{"formula": "AuPdLaCa", "sg": "F-43m", "xc": "r²SCAN", "unit cell dimension a [Å]": 7.292, "volumetric mass density [g/cc]": 8.262, "nearest-neighbor distance averaged over all atoms [Å]": 3.158}